Calculated properties

| Crystal | Symmetry | Theory | Formation energy [eV atom⁻¹] |
|---|---|---|---|
| lithium molybdenum selenide | P-3, #147 | r²SCANh | -0.73 |
| Tl2WO2F4 | C2 | r²SCAN+rVV10 | -2.38 |